Simulation summary

r2SCAN gives MnAl3 (P4_2/mnm, tetragonal) a maximum local magnetic moment of 1.95 Bohr magnetons, a saturation magnetic polarisation Js of 0.00 T, an absolute value of the spin polarization at EF of 0.00 % and a lowest energy among non-FM spin configurations, referenced to FM of -39 meV per magnetic atom.
r2SCAN predicts that Na2La2TiV3O12 (R32) has a maximum local magnetic moment of 0.78 Bohr magnetons, a saturation magnetic polarisation Js of 0.16 T and a lowest energy among non-FM spin configurations, referenced to FM of 9 meV per magnetic atom.
r2SCAN predicts that GaV4O8 (C2) has a maximum local magnetic moment of 1.91 Bohr magnetons, a saturation magnetic polarisation Js of 0.00 T and a lowest energy among non-FM spin configurations, referenced to FM of -35.7 meV per magnetic atom.
r2SCAN predicts that SnMo2O6 (P2_1, monoclinic) has a maximum local magnetic moment of 0.62 Bohr magnetons and a saturation magnetic polarisation Js of 0.00 T.
r²SCAN+U gives Mn2AlO2F3 (P-4m2) a maximum local magnetic moment of 4.14 Bohr magnetons, a saturation magnetic polarisation Js of 0.00 T and a lowest energy among non-FM spin configurations, referenced to FM of -32 meV per magnetic atom.
r2SCAN gives BaNi9 (P-3, trigonal) (remark: the magnetic order is undecided) a maximum local magnetic moment of 0.82 Bohr magnetons, a saturation magnetic polarisation Js of 0.49 T, an absolute value of the spin polarization at EF of 71 % and a lowest energy among non-FM spin configurations, referenced to FM of 0.0 meV per magnetic atom.
r²SCAN+U gives Cu2PtO4 (C2/m, monoclinic) a maximum local magnetic moment of 0.66 Bohr magnetons, a saturation magnetic polarisation Js of 0.00 T and a lowest energy among non-FM spin configurations, referenced to FM of -101 meV per magnetic atom.
r²SCANh predicts that Li31Mg8Mn7N28 (P1) (remark: the magnetic order is undecided) has a maximum local magnetic moment of 1.58 Bohr magnetons, a saturation magnetic polarisation Js of 0.19 T and a lowest energy among non-FM spin configurations, referenced to FM of 2 meV per magnetic atom.
r²SCAN+U gives Cu5O4 (P2/m, monoclinic) a maximum local magnetic moment of 0.62 Bohr magnetons, a saturation magnetic polarisation Js of 0.00 T and a lowest energy among non-FM spin configurations, referenced to FM of -39 meV per magnetic atom.
r2SCAN gives BiPtRhIrO6 (C2, monoclinic) a maximum local magnetic moment of 0.38 Bohr magnetons, a saturation magnetic polarisation Js of 0.00 T and a lowest energy among non-FM spin configurations, referenced to FM of -61 meV per magnetic atom.
r²SCAN+rVV10 gives BiCuVO6 (Pc, monoclinic) a maximum local magnetic moment of 0.66 Bohr magnetons, a saturation magnetic polarisation Js of 0.00 T and a lowest energy among non-FM spin configurations, referenced to FM of -6 meV per magnetic atom.
r2SCAN predicts that WCo5Ir2B2 (C2/m, monoclinic) (remark: the magnetic order is undecided) has a maximum local magnetic moment of 2.09 Bohr magnetons, a saturation magnetic polarisation Js of 0.80 T, an absolute value of the spin polarization at EF of 50 % and a lowest energy among non-FM spin configurations, referenced to FM of 1 meV per magnetic atom.